Computed values

When C4H10O (P1) is calculated with r2SCAN+rVV10, the n-type DOS effective mass is 4.0 m_e, the 300 K effective density of conduction-band states NC is 2e+20 per cm³, the energy offset of the second conduction band from the first is 0.29 eV, the hole effective mass is 14 m_e, the density-of-states mass md* for holes is 17 m_e and the effective DOS Nv (T = 300 K) is 1.8e+21 per cm³.
We ran r2SCAN meta-GGA on Y3BiO3 (yttrium bismuth oxide) (C2/m) and found that its n-type DOS effective mass is 4.2 m_e, its 300 K effective density of conduction-band states NC is 2.2e+20 per cm³, its energy offset of the second conduction band from the first is 0.27 eV, its hole effective mass is 0.29 m_e, its density-of-states mass md* for holes is 1.3 m_e and its effective DOS Nv (T = 300 K) is 3.7e+19 per cm³.